Computed values

ilmenite-type NiMnO3; r²SCAN+U; atomic volume 9 Å³/atom
tetragonal La2Ir4BiSb3 in P-4m2, no. 115; r2SCAN meta-GGA; atomic volume 22 Å³/atom
monoclinic Hf4Fe2Al5 in P2/m, no. 10; r2SCAN meta-GGA; atomic volume 18 Å³/atom
tetragonal Nb5B2P in I4/mcm, no. 140; r2SCAN meta-GGA; atomic volume 14 Å³/atom
L21 ScPd2In; r2SCAN meta-GGA; atomic volume 17 Å³/atom
tetragonal K2NaMnF6 in I4/mmm, no. 139; r²SCAN+U; atomic volume 14 Å³/atom
Rh4Pd2Sn2B in I4/mmm; r2SCAN meta-GGA; atomic volume 15 Å³/atom
Tl3Cd2SbO6 in C2/m; r2SCAN meta-GGA; atomic volume 16 Å³/atom
monoclinic lithium titanium pyrophosphate in P21, no. 4; r²SCAN+U; atomic volume 12 Å³/atom
orthorhombic Gd2HfO5 in Pnma, no. 62; r2SCAN meta-GGA; atomic volume 15 Å³/atom
orthorhombic MnSiPO in Pmc21, no. 26; r2SCAN meta-GGA; atomic volume 16 Å³/atom
rhombohedral ScCu4Ga2 in R-3m, no. 166; r2SCAN meta-GGA; atomic volume 14 Å³/atom
orthorhombic Sr2BiGaS5 in Cmc21, no. 36; r²SCAN+rVV10; atomic volume 24 Å³/atom
NaB3S5 in P1; r2SCAN meta-GGA; atomic volume 19 Å³/atom
Pd5ZnAl2 in Pbam; r2SCAN meta-GGA; atomic volume 14 Å³/atom
tetragonal Cr2FePt9 in P4/mmm, no. 123; r2SCAN meta-GGA; atomic volume 15 Å³/atom